Relaxed structures from a DFT study of these cases:
- B on Si's site with added H near the interface of SiO2 on Si(001) (model 2)
- B on Si's site near the interface of SiO2 on Si(001) (model 2)

They can include metastable forms and reference structures, such as a clean host or a free molecule. Learned potentials proposed many of the starting structures, and made any amorphous part.

A periodic cell (BH7O84Si166, charge +1, net moment 1 μB), relaxed in r2SCAN:
258
Lattice="12.1738 0 0 0 12.1738 0 0.0833 -0.0539 29.9199" pbc="T T T"
H 12.142 8.181 0.052
Si 9.068 6.939 0.18
Si 7.017 10.743 0.53
Si 4.125 5.259 0.66
O 7.862 7.926 0.661
Si 0.936 0.403 0.814
O 8.615 5.566 0.912
H 3.525 1.235 1.137
Si 10.064 3.003 1.079
O 3.913 6.812 1.064
Si 11.168 7.749 1.07
Si 4.913 1.761 1.215
Si 0.03 4.089 1.199
O 2.046 11.42 1.15
Si 10.908 11.639 1.255
Si 7.324 8.841 1.928
O 2.996 9.101 1.897
Si 6.15 0.052 2.207
Si 8.743 4.592 2.222
Si 1.14 2.334 2.291
Si 4.748 3.763 2.362
Si 12.064 6.063 2.445
Si 3.56 7.653 2.416
Si 9.925 1.147 2.48
Si 10.997 9.645 2.455
Si 2.519 10.565 2.459
Si 6.748 4.275 3.53
Si 5.605 8.004 3.52
Si 7.934 0.66 3.634
Si 9.037 9.187 3.622
Si 4.363 11.501 3.62
Si 2.967 3.007 3.672
Si 1.802 6.67 3.697
Si 10.286 5.459 3.812
Si 0.634 10.22 3.83
Si 11.654 1.815 3.87
Si 6.146 6.127 4.899
Si 3.689 1.168 4.977
Si 7.319 2.479 4.989
Si 2.409 4.838 5.048
Si 9.653 7.349 5.04
Si 4.951 9.718 5.022
Si 8.5 10.993 5.019
Si 0.055 12.106 5.13
Si 10.987 3.66 5.155
Si 1.237 8.425 5.164
Si 4.303 5.485 6.311
Si 1.905 0.569 6.418
Si 5.5 1.835 6.353
Si 9.123 3.041 6.422
Si 7.869 6.709 6.411
Si 11.509 7.892 6.436
Si 3.111 9.098 6.412
Si 6.717 10.367 6.418
Si 10.344 11.544 6.411
Si 0.631 4.277 6.485
Si 4.9 3.666 7.719
Si 6.106 0.018 7.75
Si 9.751 1.202 7.764
Si 1.268 2.405 7.773
Si 8.52 4.879 7.765
Si 12.166 6.095 7.819
Si 3.699 7.275 7.754
Si 7.297 8.535 7.779
Si 10.952 9.731 7.789
Si 2.491 10.923 7.783
Si 7.936 0.6 9.118
Si 11.6 1.79 9.118
Si 3.084 3.049 9.118
Si 6.702 4.263 9.128
Si 1.847 6.727 9.13
Si 5.478 7.928 9.147
Si 9.123 9.13 9.144
Si 0.632 10.344 9.13
Si 4.302 11.582 9.133
Si 10.333 5.472 9.155
Si 3.681 1.216 10.501
Si 7.305 2.407 10.471
Si 10.968 3.612 10.462
Si 2.467 4.884 10.462
Si 6.126 6.109 10.486
Si 9.754 7.319 10.502
Si 1.244 8.543 10.52
Si 4.886 9.765 10.511
Si 8.545 10.964 10.502
Si 0.031 12.149 10.521
Si 9.137 2.981 11.814
Si 0.619 4.265 11.79
Si 4.292 5.498 11.826
Si 1.872 0.585 11.883
Si 5.499 1.814 11.875
Si 7.931 6.743 11.868
Si 11.567 7.945 11.871
Si 3.056 9.2 11.887
Si 6.714 10.398 11.856
Si 10.377 11.529 11.89
Si 1.264 2.462 13.146
Si 8.541 4.837 13.107
Si 12.165 6.075 13.149
Si 9.72 1.168 13.228
Si 4.926 3.677 13.188
Si 3.715 7.343 13.161
Si 7.386 8.625 13.222
Si 6.048 -0.017 13.28
Si 10.997 9.733 13.327
Si 2.445 10.965 13.36
Si 1.839 6.725 14.418
Si 11.612 1.823 14.464
Si 3.091 3.064 14.512
Si 6.766 4.292 14.539
Si 10.312 5.439 14.486
Si 5.544 8.006 14.506
Si 7.872 0.573 14.627
Si 9.16 9.194 14.718
Si 0.616 10.345 14.764
Si 4.279 11.535 14.764
Si 11.024 3.625 15.82
Si 2.618 4.987 15.759
Si 6.399 6.249 15.789
Si 7.4 2.49 15.916
Si 9.448 7.137 15.881
Si 12.146 0.135 15.997
Si 3.655 1.314 15.973
Si 1.199 8.354 15.982
Si 4.879 9.605 16.118
Si 8.499 11.025 16.16
O 7.908 6.682 16.426
Si 0.679 4.492 17.019
Si 4.323 6.034 17.061
Si 10.118 0.296 17.25
Si 5.504 2.095 17.238
Si 9.385 2.63 17.229
Si 11.533 7.299 17.153
Si 1.769 0.882 17.331
Si 3.259 8.226 17.291
Si 6.749 10.046 17.546
O 12.174 5.868 17.637
O 5.168 3.461 18.055
H 2.153 11.915 18.203
O 5.9 0.979 18.346
B 4.824 4.687 18.521
O 11.359 8.115 18.538
Si 1.306 2.879 18.582
O 9.189 3.369 18.706
O 2.981 8.55 18.878
Si 5.969 11.685 19.017
O 9.88 10.183 19.164
O 2.647 3.385 19.384
O 8.836 7.863 19.371
Si 7.31 8.488 19.362
Si 10.471 11.67 19.406
O 6.233 7.271 19.519
Si 10.239 8.665 19.542
O 0.073 2.736 19.644
O 4.489 11.363 19.608
O 5.039 4.973 19.828
O 12.032 11.661 19.889
H 3.127 2.787 19.963
Si 8.845 3.219 20.289
O 7.01 11.73 20.262
O 7.808 2 20.48
Si 2.902 8.309 20.48
O 9.602 0.111 20.63
Si 5.36 6.384 20.575
H 7.181 9.302 20.588
O 2.306 0.014 20.806
O 3.986 7.175 20.924
O 1.396 7.934 20.92
Si 8.073 0.499 21.02
O 8.163 4.531 20.95
O 10.936 8.688 20.988
Si 3.632 11.244 20.971
Si 11.769 2.702 21.19
O 10.168 2.874 21.156
O 3.252 9.7 21.215
Si 0.729 12.089 21.199
Si 12.161 7.917 21.718
O 0.146 1.303 21.79
O 11.68 6.381 21.77
O 6.207 5.97 21.899
O 0.16 3.868 22.137
O 4.534 11.711 22.217
Si 7.271 4.796 22.292
O 0.655 10.963 22.326
H 7.911 0.379 22.471
O 6.546 3.41 22.746
Si 11.991 5.258 22.875
O 0.09 8.612 23.187
O 8.191 5.242 23.557
Si 12.203 10.186 23.581
O 4.919 1.571 23.735
O 1.114 5.751 23.683
Si 4.567 0.001 23.761
O 10.693 10.74 23.793
O 10.779 5.215 23.924
Si 6.068 2.633 24.091
O 3.11 11.894 24.407
Si 9.383 4.777 24.565
O 5.686 11.401 24.617
O 9.473 3.165 24.701
O 7.273 1.832 24.838
O 8.18 10.623 24.757
O 6.282 8.877 24.936
O 0.94 10.463 24.898
O 3.199 5.223 25.007
O 5.58 6.345 24.952
Si 9.696 11.09 25.02
O 5.444 3.737 25.079
O 9.623 0.532 25.219
Si 1.61 5.394 25.164
Si 6.699 10.385 25.334
Si 8.784 1.904 25.431
Si 4.705 5.095 25.494
Si 2.369 10.961 25.492
O 0.938 3.971 25.602
Si 6.028 7.596 25.869
O 3.308 9.7 25.877
O 9.198 5.466 26.026
O 1.232 6.621 26.16
O 10.276 10.184 26.227
O 2.907 2.442 26.477
Si 1.379 2.898 26.741
O 7.374 7.251 26.695
O 0.444 1.551 26.82
O 4.849 7.898 26.936
O 2.141 11.745 26.885
O 8.745 2.224 27.015
O 6.647 10.533 26.968
H 3.622 2.604 27.103
O 4.698 5.15 27.113
Si 8.271 6.023 27.234
Si 3.717 8.984 27.28
O 11.996 8.497 27.485
Si 1.067 7.422 27.56
Si 11.111 9.871 27.562
Si 0.892 0.223 27.668
O 7.291 4.813 27.715
O 11.991 11.205 27.85
O 2.406 8.278 27.909
O 5.43 2.908 28.064
O 1.211 3.672 28.137
Si 5.762 4.504 28.128
O 5.485 0.286 28.266
O 4.397 10.042 28.319
Si 5.81 10.858 28.344
O 9.278 0.147 28.492
Si 8.864 1.714 28.526
O 9.139 6.579 28.495
O 0.899 6.262 28.701
O 9.995 9.778 28.763
Si 5.854 1.669 29.031
O 1.269 0.731 29.165
O 7.448 1.806 29.297
Si 1.32 4.785 29.278
O 9.867 2.641 29.393
O 5.499 5.117 29.594
Si 9.385 11.088 29.577
O 2.878 4.757 29.772

A periodic cell (BH7O84Si166), relaxed in r2SCAN:
258
Lattice="12.1738 0 0 0 12.1738 0 0.0833 -0.0539 29.9199" pbc="T T T"
H 12.116 8.179 0.053
Si 9.056 6.944 0.205
Si 7.019 10.745 0.548
Si 4.095 5.251 0.665
O 7.845 7.933 0.663
Si 0.931 0.406 0.819
O 8.595 5.574 0.933
H 3.526 1.231 1.127
Si 10.05 3.006 1.095
O 3.867 6.803 1.059
Si 11.157 7.752 1.087
O 2.042 11.422 1.146
Si 4.912 1.76 1.223
Si 0.013 4.093 1.221
Si 10.903 11.642 1.259
Si 7.314 8.839 1.946
O 2.988 9.101 1.889
Si 6.144 0.053 2.22
Si 8.729 4.591 2.238
Si 1.13 2.334 2.299
Si 4.734 3.762 2.368
Si 3.54 7.65 2.418
Si 9.918 1.147 2.486
Si 12.05 6.067 2.463
Si 10.99 9.652 2.464
Si 2.511 10.564 2.459
Si 6.734 4.273 3.54
Si 5.586 7.998 3.513
Si 7.928 0.659 3.643
Si 9.031 9.185 3.625
Si 4.35 11.496 3.622
Si 2.956 3.005 3.681
Si 1.794 6.674 3.705
Si 10.272 5.458 3.825
Si 0.633 10.22 3.83
Si 11.645 1.811 3.878
Si 6.129 6.125 4.905
Si 3.677 1.165 4.981
Si 7.308 2.478 4.997
Si 4.939 9.713 5.023
Si 8.492 10.99 5.024
Si 2.391 4.838 5.055
Si 9.64 7.348 5.052
Si 0.049 12.104 5.133
Si 10.973 3.655 5.163
Si 1.222 8.428 5.172
Si 4.29 5.478 6.316
Si 1.895 0.562 6.423
Si 5.488 1.828 6.357
Si 9.113 3.033 6.433
Si 7.859 6.701 6.414
Si 11.503 7.885 6.44
Si 3.103 9.091 6.411
Si 6.706 10.356 6.413
Si 10.336 11.537 6.41
Si 0.619 4.269 6.492
Si 6.099 0.01 7.746
Si 4.885 3.658 7.725
Si 9.742 1.192 7.769
Si 1.254 2.397 7.779
Si 8.506 4.872 7.777
Si 12.147 6.088 7.827
Si 3.682 7.269 7.756
Si 7.282 8.527 7.779
Si 10.941 9.726 7.79
Si 2.486 10.919 7.781
Si 7.925 0.581 9.12
Si 11.588 1.776 9.127
Si 3.071 3.037 9.125
Si 6.692 4.248 9.136
Si 1.837 6.713 9.134
Si 5.468 7.911 9.145
Si 9.113 9.115 9.136
Si 0.625 10.331 9.125
Si 4.297 11.568 9.128
Si 10.327 5.459 9.168
Si 3.675 1.201 10.499
Si 7.296 2.388 10.475
Si 10.956 3.595 10.478
Si 2.45 4.873 10.471
Si 6.105 6.095 10.494
Si 9.733 7.314 10.505
Si 1.233 8.537 10.52
Si 4.874 9.754 10.501
Si 8.532 10.943 10.501
Si 12.2 12.133 10.522
Si 9.125 2.961 11.823
Si 0.614 4.244 11.807
Si 4.277 5.482 11.836
Si 1.869 0.564 11.884
Si 5.491 1.792 11.875
Si 7.92 6.725 11.87
Si 11.553 7.939 11.867
Si 3.053 9.184 11.883
Si 6.703 10.358 11.851
Si 10.368 11.499 11.883
Si 8.511 4.817 13.113
Si 12.138 6.071 13.14
Si 9.725 1.139 13.219
Si 1.277 2.435 13.16
Si 4.91 3.652 13.193
Si 3.695 7.337 13.163
Si 7.352 8.594 13.237
Si 10.989 9.723 13.341
Si 6.037 12.12 13.263
Si 2.433 10.946 13.364
Si 1.813 6.723 14.398
Si 11.62 1.788 14.457
Si 3.101 3.043 14.541
Si 6.738 4.285 14.545
Si 10.287 5.43 14.475
Si 5.53 7.939 14.537
Si 7.872 0.514 14.593
Si 9.143 9.153 14.716
Si 0.609 10.34 14.791
Si 4.281 11.492 14.758
Si 2.593 4.998 15.73
Si 7.399 2.438 15.845
Si 11.029 3.608 15.773
Si 6.324 6.191 15.879
Si 9.396 7.1 15.891
Si 12.175 0.153 16.04
Si 3.667 1.252 16
Si 1.169 8.336 15.988
Si 4.836 9.558 16.117
Si 8.512 10.999 16.154
O 7.865 6.653 16.462
Si 0.66 4.486 16.979
Si 9.374 2.633 17.129
Si 11.486 7.276 17.139
Si 5.517 2.144 17.185
Si 4.244 5.932 17.174
Si 10.114 0.301 17.257
Si 3.229 8.148 17.292
Si 1.802 0.934 17.396
Si 6.74 9.999 17.513
O 12.13 5.846 17.608
O 5.324 3.49 18.021
H 2.166 11.953 18.258
O 6.077 1.069 18.531
Si 1.631 3.077 18.543
O 9.111 3.463 18.555
O 11.299 8.044 18.555
B 4.333 4.336 18.702
O 3.1 3.619 18.909
O 2.976 8.545 18.878
H 6.652 1.606 19.148
Si 6.043 11.584 19.074
O 9.915 10.17 19.151
O 6.228 7.101 19.435
Si 7.219 8.393 19.357
Si 10.513 11.651 19.402
O 8.783 7.892 19.459
Si 10.217 8.648 19.561
O 4.548 11.389 19.629
O 0.709 3.039 19.892
O 4.886 4.823 19.923
O 12.081 11.66 19.854
Si 8.963 3.214 20.143
O 7.934 1.936 20.298
O 7.086 11.701 20.311
Si 5.331 6.233 20.514
Si 2.942 8.275 20.473
H 6.936 9.192 20.573
O 9.684 0.025 20.702
O 2.347 -0.035 20.816
O 10.392 2.795 20.751
O 4.032 7.149 20.906
O 1.43 7.93 20.942
Si 8.177 0.483 21.027
O 8.314 4.428 20.984
O 10.95 8.671 20.994
Si 3.671 11.217 20.99
Si 11.958 2.754 21.167
O 3.323 9.667 21.207
Si 0.767 12.076 21.176
O 0.201 1.302 21.741
Si 12.184 7.904 21.716
O 6.27 5.881 21.815
O 11.706 6.363 21.779
O 4.577 11.681 22.237
O 12.161 3.821 22.343
Si 7.323 4.729 22.254
O 0.643 10.958 22.307
H 7.966 0.527 22.472
O 6.617 3.324 22.693
Si 11.951 5.29 22.951
O 0.1 8.607 23.187
O 8.181 5.206 23.554
Si 12.203 10.184 23.569
O 4.952 1.554 23.745
O 1.107 5.766 23.712
Si 4.586 -0.011 23.777
O 10.692 10.732 23.787
O 10.745 5.358 24.007
Si 6.109 2.618 24.067
O 3.119 11.894 24.404
Si 9.368 4.8 24.59
O 9.519 3.184 24.697
O 5.689 11.395 24.656
O 7.314 1.841 24.839
O 8.188 10.65 24.771
O 5.584 6.362 24.94
O 0.941 10.477 24.883
O 5.484 3.758 25.012
O 3.214 5.211 24.987
O 6.31 8.879 24.965
Si 9.712 11.098 25.022
O 9.66 0.544 25.207
Si 1.63 5.394 25.179
Si 8.828 1.92 25.43
Si 6.716 10.388 25.366
Si 4.725 5.094 25.464
Si 2.367 10.967 25.49
O 0.951 3.972 25.609
Si 6.019 7.597 25.886
O 3.295 9.702 25.881
O 9.144 5.456 26.055
O 1.27 6.617 26.186
O 10.288 10.189 26.226
O 2.904 2.462 26.527
O 7.339 7.238 26.745
O 0.439 1.55 26.82
Si 1.367 2.904 26.763
O 4.821 7.893 26.929
O 2.14 11.755 26.88
O 8.787 2.236 27.012
O 6.67 10.53 26.997
O 4.715 5.134 27.082
H 3.608 2.614 27.167
Si 8.244 6.013 27.278
Si 3.707 8.992 27.288
O 11.994 8.494 27.483
Si 1.07 7.424 27.579
Si 11.112 9.871 27.569
Si 0.892 0.226 27.673
O 7.283 4.79 27.758
O 2.397 8.298 27.931
O 11.999 11.201 27.852
O 5.4 2.901 28.071
O 1.146 3.681 28.147
Si 5.743 4.493 28.136
O 5.485 0.282 28.271
O 4.403 10.044 28.318
Si 5.819 10.856 28.369
O 9.275 0.152 28.492
Si 8.871 1.722 28.527
O 9.131 6.574 28.518
O 0.895 6.269 28.719
O 9.99 9.784 28.76
Si 5.848 1.667 29.039
O 1.268 0.736 29.167
O 7.444 1.823 29.272
Si 1.294 4.783 29.297
O 9.865 2.647 29.403
O 5.464 5.123 29.588
Si 9.382 11.094 29.583
O 2.862 4.731 29.76

A periodic cell (BH7O84Si166), relaxed in r2SCAN:
258
Lattice="12.1738 0 0 0 12.1738 0 0.0833 -0.0539 29.9199" pbc="T T T"
H 12.11 8.182 0.056
Si 9.056 6.953 0.215
Si 7.022 10.751 0.554
Si 4.1 5.253 0.67
O 7.84 7.938 0.669
Si 0.931 0.411 0.821
O 8.593 5.577 0.932
H 3.521 1.234 1.124
Si 10.05 3.01 1.088
O 3.867 6.805 1.06
Si 11.155 7.757 1.095
O 2.041 11.425 1.144
Si 4.906 1.762 1.225
Si 0.013 4.096 1.222
Si 10.904 11.646 1.261
O 2.983 9.103 1.887
Si 7.31 8.844 1.952
Si 6.141 0.058 2.222
Si 8.728 4.592 2.236
Si 1.128 2.337 2.3
Si 4.733 3.763 2.372
Si 3.538 7.654 2.418
Si 9.915 1.153 2.482
Si 12.049 6.069 2.465
Si 10.988 9.657 2.469
Si 2.509 10.567 2.458
Si 6.734 4.275 3.54
Si 5.582 8.003 3.515
Si 7.926 0.664 3.642
Si 9.028 9.19 3.627
Si 4.347 11.499 3.622
Si 2.953 3.008 3.683
Si 1.792 6.678 3.705
Si 10.268 5.459 3.824
Si 0.632 10.224 3.831
Si 11.641 1.814 3.877
Si 6.126 6.128 4.903
Si 3.674 1.167 4.981
Si 7.305 2.481 4.997
Si 4.935 9.717 5.024
Si 8.489 10.995 5.024
Si 2.388 4.841 5.055
Si 9.636 7.35 5.05
Si 0.044 12.108 5.133
Si 10.969 3.657 5.163
Si 1.219 8.431 5.172
Si 4.288 5.481 6.315
Si 1.891 0.565 6.423
Si 5.484 1.831 6.357
Si 9.109 3.036 6.433
Si 7.854 6.705 6.412
Si 11.499 7.888 6.438
Si 3.099 9.095 6.41
Si 6.702 10.361 6.412
Si 10.333 11.541 6.41
Si 0.614 4.272 6.491
Si 6.095 0.014 7.747
Si 4.881 3.661 7.724
Si 9.736 1.194 7.769
Si 1.248 2.4 7.778
Si 8.499 4.875 7.773
Si 12.141 6.09 7.824
Si 3.679 7.273 7.753
Si 7.279 8.532 7.777
Si 10.936 9.729 7.788
Si 2.481 10.922 7.781
Si 7.92 0.584 9.121
Si 11.583 1.779 9.125
Si 3.067 3.039 9.123
Si 6.688 4.25 9.134
Si 1.832 6.716 9.129
Si 5.465 7.917 9.141
Si 9.109 9.12 9.136
Si 0.619 10.334 9.123
Si 4.291 11.573 9.128
Si 10.318 5.464 9.163
Si 3.669 1.205 10.5
Si 7.29 2.39 10.476
Si 10.943 3.601 10.47
Si 2.443 4.876 10.465
Si 6.102 6.1 10.486
Si 9.728 7.318 10.504
Si 1.227 8.537 10.515
Si 4.87 9.758 10.498
Si 8.527 10.945 10.503
Si 12.193 12.136 10.52
Si 9.119 2.962 11.824
Si 0.6 4.252 11.794
Si 4.275 5.485 11.825
Si 1.859 0.569 11.882
Si 5.485 1.793 11.877
Si 7.914 6.726 11.867
Si 11.549 7.941 11.866
Si 3.045 9.188 11.876
Si 6.696 10.363 11.853
Si 10.364 11.505 11.885
Si 1.251 2.445 13.144
Si 8.502 4.819 13.111
Si 12.128 6.071 13.14
Si 3.692 7.339 13.149
Si 9.714 1.14 13.224
Si 4.906 3.66 13.185
Si 7.348 8.594 13.233
Si 10.987 9.725 13.339
Si 6.033 12.122 13.27
Si 2.43 10.949 13.357
Si 1.809 6.734 14.387
Si 11.607 1.796 14.461
Si 3.08 3.049 14.504
Si 6.738 4.268 14.547
Si 10.278 5.425 14.478
Si 5.521 7.942 14.529
Si 7.866 0.523 14.605
Si 9.139 9.159 14.711
Si 0.607 10.352 14.788
Si 4.266 11.501 14.758
Si 2.567 4.993 15.708
Si 10.993 3.602 15.791
Si 7.375 2.434 15.872
Si 6.334 6.189 15.857
Si 9.396 7.107 15.882
Si 12.168 0.161 16.043
Si 3.669 1.292 15.957
Si 1.167 8.343 15.98
Si 4.846 9.559 16.116
Si 8.504 10.991 16.152
O 7.864 6.655 16.456
Si 0.634 4.491 16.966
Si 4.242 5.945 17.131
Si 11.486 7.286 17.13
Si 5.517 2.052 17.229
Si 9.345 2.614 17.165
Si 10.107 0.289 17.258
Si 3.223 8.167 17.292
Si 1.819 0.947 17.365
Si 6.738 10.007 17.519
O 12.126 5.856 17.608
O 5.259 3.459 17.998
H 2.199 11.99 18.251
O 5.916 0.945 18.36
Si 1.607 3.076 18.519
B 4.259 4.318 18.498
O 11.321 8.071 18.54
O 9.097 3.41 18.61
O 3.067 3.687 18.912
O 2.978 8.537 18.888
Si 6.024 11.649 19.017
O 9.911 10.169 19.175
Si 7.253 8.413 19.309
O 6.255 7.093 19.421
O 8.804 7.873 19.429
Si 10.508 11.656 19.409
Si 10.229 8.646 19.553
O 4.571 11.29 19.651
O 12.086 11.661 19.848
O 0.749 3.038 19.903
O 4.921 4.836 19.937
Si 8.98 3.208 20.211
O 7.102 11.721 20.235
O 7.971 1.988 20.523
H 5.01 4.079 20.535
Si 2.925 8.281 20.479
Si 5.391 6.337 20.556
H 6.964 9.171 20.55
O 9.688 0.049 20.695
O 10.444 2.874 20.792
O 2.365 12.115 20.814
O 4.036 7.142 20.897
O 1.43 7.888 20.944
Si 8.158 0.464 21.032
O 8.34 4.48 21.008
O 10.952 8.643 20.991
Si 3.691 11.188 20.994
Si 12.002 2.762 21.186
O 3.303 9.644 21.25
Si 0.781 12.068 21.165
O 0.231 1.298 21.739
Si 12.181 7.884 21.722
O 6.285 5.897 21.837
O 11.709 6.341 21.792
Si 7.37 4.752 22.287
O 0.642 10.948 22.296
O 4.582 11.659 22.251
O 0.083 3.814 22.371
H 7.937 0.342 22.476
O 6.564 3.389 22.686
Si 11.986 5.278 22.965
O 0.105 8.601 23.184
O 8.2 5.206 23.599
Si 12.212 10.18 23.563
O 4.96 1.562 23.721
O 1.126 5.794 23.728
Si 4.597 -0.009 23.779
O 10.701 10.725 23.789
O 10.774 5.334 24.016
Si 6.107 2.631 24.061
O 3.133 11.907 24.418
Si 9.403 4.792 24.624
O 9.547 3.179 24.724
O 5.704 11.415 24.671
O 7.332 1.86 24.797
O 8.195 10.635 24.776
O 5.59 6.36 24.944
O 0.956 10.475 24.873
O 5.487 3.752 25.03
O 3.226 5.21 24.992
O 6.302 8.884 24.963
Si 9.718 11.089 25.022
O 9.659 0.535 25.212
Si 1.644 5.406 25.193
Si 8.831 1.913 25.43
Si 6.722 10.39 25.37
Si 4.734 5.094 25.48
Si 2.375 10.971 25.491
O 0.958 3.984 25.613
Si 6.025 7.6 25.887
O 3.303 9.706 25.887
O 9.179 5.458 26.081
O 1.291 6.625 26.203
O 10.296 10.183 26.227
O 2.91 2.477 26.528
O 7.354 7.24 26.731
O 0.444 1.559 26.82
Si 1.371 2.913 26.766
O 4.83 7.896 26.934
O 2.139 11.758 26.881
O 8.754 2.221 27.011
O 6.679 10.525 27.001
O 4.725 5.142 27.095
H 3.61 2.609 27.177
Si 8.256 6.022 27.286
Si 3.717 8.998 27.294
O 12.005 8.501 27.492
Si 1.082 7.433 27.595
Si 11.117 9.874 27.574
Si 0.893 0.232 27.674
O 7.292 4.801 27.762
O 2.409 8.307 27.944
O 11.997 11.209 27.852
O 5.415 2.905 28.075
O 1.149 3.689 28.149
Si 5.755 4.498 28.147
O 5.498 0.287 28.268
O 4.413 10.05 28.322
Si 5.83 10.861 28.373
O 9.274 0.152 28.494
Si 8.866 1.72 28.53
O 9.134 6.592 28.526
O 0.904 6.276 28.732
O 9.994 9.786 28.763
Si 5.853 1.669 29.045
O 1.269 0.742 29.167
O 7.447 1.823 29.291
Si 1.3 4.787 29.304
O 9.867 2.651 29.393
O 5.473 5.125 29.599
Si 9.384 11.095 29.588
O 2.87 4.73 29.76
